Computed values

| Compound | System | Theory | Remark | Result |
|---|---|---|---|---|
| free-standing β-Ga2O3 (010) slab (C2/m phase) with 10 cation layers | indexed on a 12.2 × 3.0 × 5.8 Å cell, in-plane lattice relaxed, with areas as cut, bare | r²SCAN+rVV10 | not checked against measurements | average bond distance in metal layer 1 counting inward from the surface (mean of top and bottom) 1.916 Å; average bond distance in metal layer 2 counting inward from the surface (mean of top and bottom) 1.895 Å; average bond distance in metal layer 3 counting inward from the surface (mean of top and bottom) 1.927 Å; average bond distance in metal layer 4 counting inward from the surface (mean of top and bottom) 1.927 Å; average bond distance in metal layer 5 counting inward from the surface (mean of top and bottom) 1.927 Å |
| substrate-free Hf0.5Zr0.5O2 film with a thickness of 8 cation layers, cut parallel to the (011) plane of the polar Pca21 crystal | polar axis c, Hf and Zr in alternate planes, with 3 × (O added as a peroxide) on each face per 37 Å² cell | r²SCAN+rVV10 | not checked against measurements | ⟨d_bond⟩ in cation layer 1 from the P+ face 2.110 Å; ⟨d_bond⟩ in cation layer 2 from the P+ face 2.143 Å; ⟨d_bond⟩ in cation layer 3 from the P+ face 2.116 Å; ⟨d_bond⟩ in cation layer 4 from the P+ face 2.127 Å; ⟨d_bond⟩ in cation layer 5 from the P+ face 2.119 Å; ⟨d_bond⟩ in cation layer 6 from the P+ face 2.125 Å |
| a free-standing (110) film of 8 cation layers cut from cubic (fluorite, Fm-3m) CeO2 | with 1 × (3 O replaced by 2 N) on each face per 42 Å² cell | r²SCAN+rVV10 | not checked against measurements | average bond distance in metal layer 1 counting inward from the surface (mean of top and bottom) 2.198 Å; average bond distance in metal layer 2 counting inward from the surface (mean of top and bottom) 2.348 Å; average bond distance in metal layer 3 counting inward from the surface (mean of top and bottom) 2.363 Å; average bond distance in metal layer 4 counting inward from the surface (mean of top and bottom) 2.348 Å |
| a free-standing (210) film of 8 cation layers cut from antipolar orthorhombic (Pbca) ZrO2 | indexed on a 10.1 × 5.3 × 5.1 Å cell, with 6 H2O taken up on each face per 74 Å² cell | r²SCAN+rVV10 | not checked against measurements | average bond distance in metal layer 1 counting inward from the surface (mean of top and bottom) 2.149 Å; average bond distance in metal layer 2 counting inward from the surface (mean of top and bottom) 2.148 Å; average bond distance in metal layer 3 counting inward from the surface (mean of top and bottom) 2.151 Å; average bond distance in metal layer 4 counting inward from the surface (mean of top and bottom) 2.151 Å |
| unsupported (100)-oriented slab of 6 cation layers from the P42/mnm body-centred tetragonal polymorph of ZnO | indexed on a 5.5 × 5.5 × 3.3 Å cell, 2×1 cell, with 4 H2O taken up on each face per 36 Å² cell | r²SCAN+rVV10 | not checked against measurements | average bond distance in metal layer 1 counting inward from the surface (mean of top and bottom) 1.968 Å; average bond distance in metal layer 2 counting inward from the surface (mean of top and bottom) 1.968 Å; average bond distance in metal layer 3 counting inward from the surface (mean of top and bottom) 1.967 Å |